| compound | system | functional | remark | result |
|---|---|---|---|---|
| cation-codoped polar orthorhombic HfO2 containing Al (6.25% of cation sites) and Nb (6.25% of cation sites) | (001) layer under equibiaxial strain of 0%, one Hf28Al2Nb2O64 special quasi-random cell, domain-wall-free polarization reversal through the tetragonal phase | HSE06 on r²SCAN+rVV10 geometries | the tetragonal structure is distorted | calculated electronic band gap (at the transition state) 4.84 eV |
| Sr-Mo co-doped Pbcn HfO2 (6.25 cat.% Sr, 6.25 cat.% Mo) | zero pressure, one Hf28Sr2Mo2O64 SQS | HSE06 on r²SCAN+rVV10 geometries | not checked against measurements | calculated electronic band gap (counting any defect levels) 3.58 eV |
| a 6-layer stack of MoS2 in AbA BcB CaC BcB CaC AbA stacking | sites lettered from the bottom, anions in capitals | LDA | not checked against measurements | calculated electronic band gap 0.77 eV |
| wurtzite GaN alloyed with Li and Ta at 16.7% and 16.7% of the cation sites, respectively | zero stress, one Ga32Li8Ta8N48 SQS supercell, best unconstrained minimum-energy path found for switching 48 f.u. | HSE06 on r²SCAN+rVV10 geometries | - | calculated electronic band gap (at the transition state) 1.43 eV |
| wurtzite ZnO with Mn on 25% of the cation sites | stress-free, one quasi-random Zn36Mn12O48 cell, lowest unconstrained path found for polarization reversal in 48 formula units | HSE06 on r²SCAN+rVV10 geometries | an electronic state is unsure; a structure has almost no gap, so the k-mesh may be too coarse | calculated electronic band gap (at the transition state) 1.13 eV |
| polar orthorhombic (Pca21) HfO2 with Gd on 6.25% of the cation sites and compensating vacancies on 1.56% of the O sites | (001) layer under equibiaxial strain of 0%, one Hf30Gd2O63 special quasi-random cell, domain-wall-free switching with interchange of spacer and polar sublayers | HSE06 on r²SCAN+rVV10 geometries | 4f levels left out | calculated electronic band gap (at the transition state) 4.91 eV |
| Na-doped KTaO3 perovskite (1 Na replacing K per 8 f.u.) | stress-free, space group Pm-3m | DD-PBE0 on r²SCAN+rVV10 geometries | not checked against measurements | calculated electronic band gap 3.79 eV |
| TiO2 (anatase, 16 f.u.) with Sb on 1 of the Ti sites and N on 1 of the O sites | lowest in energy of the configurations tested, no applied stress, space group Pm | DD-PBE0 on r²SCAN+rVV10 geometries | not checked against measurements | calculated electronic band gap 2.99 eV |
| wurtzite AlN alloyed with Zn and Zr at 16.7% and 16.7% of the cation sites, respectively | (0001) film, equibiaxial strain +3%, one SQS realization (Al32Zn8Zr8N48), lowest unconstrained path found for polarization switching in 48 f.u. | HSE06 on r²SCAN+rVV10 geometries | - | calculated electronic band gap (at the transition state) 2.78 eV |
| GaN in the flat-layer P6_3/mmc-type hexagonal structure (planarity imposed), with Ca on 8.33% and Si on 8.33% of cation sites | lattice-matched in plane to wurtzite (0001), biaxially strained by 0%, one SQS supercell (Ga40Ca4Si4N48) | r²SCAN | the same calculation in HSE06 missed its lab check | calculated electronic band gap (counting any defect levels) 1.97 eV |
| a (110) superlattice of perovskite BaTiO3 and BaZrO3 | 3 and 1 cation planes in turn, stress-free, space group Pmm2 | HSE06 on r²SCAN+rVV10 geometries | not checked against measurements | calculated electronic band gap 3.61 eV |
| antipolar orthorhombic (Pbca) Hf0.5Zr0.5O2 co-doped with 6.25 cat.% Al and 6.25 cat.% Ta | Hf14Zr14Al2Ta2O64 SQS supercell, one configuration, matched to the polar phase's (001) plane at +2% biaxial strain, own lowest-energy orientation | PBEsol | not checked against measurements | calculated electronic band gap (counting any defect levels) 3.54 eV |